Simulation summary

1. bare monoclinic HfO2(001), surface Hf atom (bonded to 6 O; 0.8 Å below the adsorbate-free surface's top heavy atom) beside intact adsorbed Si2H6, coverage 0.95 per nm²: r²SCAN on r²SCAN+rVV10 geometries (remark: the surface is metastable, as it has a lower form; at best metastable, as a reacted form is lower; a bond of the surface opens) Bader charge of Hf (ground state) 2.65 e, Bader charge of Hf (with the core hole, counting its charge) 2.79 e
2. Ta5N6 (space group P63/mcm), hafnium replacing tantalum, the lowest of the inequivalent sites: DFT-r2SCAN Bader charge of Hf 2.32 e, magnetic moment of Hf 0 μB, relaxation volume 2.5 Å³, shortest Hf-N distance 2.16 Å
3. WC (space group P-6m2), hafnium diffusion via vacancies, on W's site, paired with a vacancy of W: DFT-r2SCAN Bader charge of Hf (at the transition state) 1.93 e, magnetic moment of Hf (at the transition state) 0 μB, relaxation volume (at the transition state) 4.6 Å³, shortest Hf-C distance (at the transition state) 2.22 Å, shortest Hf-W distance (at the transition state) 2.85 Å
4. wurtzite AlN (space group P63mc), hafnium–carbon defect pair (Hf(Al)–C(N)), charge 0, atom: Hf with 1 C at 2.03 Å and 4 N at 2.05 to 2.93 Å, part of the defect: DFT-r2SCAN Bader charge of Hf (ground state) 2.12 e
5. hexagonal La2O3, yttrium–hafnium defect pair (Y(La)–Hf(La)), charge +1, on the O site with 4 La at 2.37 to 2.45 Å, atom: Hf with 6 O at 2.10 to 2.17 Å, part of the defect: DFT-r2SCAN Bader charge of Hf (ground state) 2.60 e
6. Pt(111) (clean surface), Hf atom (bonded to 4 N, and to 2 Pt of the surface) of intact adsorbed Hf(NMe2)4, coverage 0.94 per nm²: r²SCAN on r²SCAN+rVV10 geometries Bader charge of Hf (ground state) 2.31 e, Bader charge of Hf (with the core hole, counting its charge) 2.24 e, adsorbate's gain of Bader electrons with the core hole (which overstates the charge transfer) 0.83
7. Ni2Al3 (space group P-3m1), hafnium diffusion via vacancies, on Al's site, paired with a vacancy of Al: DFT-r2SCAN (remark: in the lowest pair an atom of Ni has filled the Al vacancy and left its own site empty) Bader charge of Hf (in the lowest state) 1.49 e, magnetic moment of Hf (in the lowest state) 0 μB, relaxation volume (in the lowest state) -2.5 Å³, shortest Hf-Ni distance (in the lowest state) 2.46 Å, shortest Hf-Al distance (in the lowest state) 2.93 Å
8. excess Hf atom in non-crystalline Ni60Nb40, relaxed from the largest voids, mean over sites: DFT-r2SCAN (remark: a learned potential made the glass) Bader charge of Hf (at the easiest hop's saddle) 1.34 e, Bader volume of Hf (at the easiest hop's saddle) 14.0 Å³, magnetic moment of Hf (at the easiest hop's saddle) 0 μB, distance from Hf to its nearest atom (at the easiest hop's saddle) 2.44 Å
9. TiC (space group Fm-3m), hafnium diffusion via vacancies, on Ti's site, paired with a vacancy of Ti: DFT-r2SCAN Bader charge of Hf (in the lowest state) 2.02 e, magnetic moment of Hf (in the lowest state) 0 μB, relaxation volume (in the lowest state) 3.8 Å³, shortest Hf-C distance (in the lowest state) 2.21 Å